Calculated properties

1. Co2TaGa (space group Fm-3m): the RPA on formation and cohesion (on r²SCAN's orbitals) RPA atomization energy per atom 5.11 eV atom⁻¹
2. Cu8 Ga1 (space group I4/mmm): the RPA on formation and cohesion (on r²SCAN's orbitals) RPA atomization energy per atom 3.26 eV atom⁻¹, RPA formation energy -0.062 eV atom⁻¹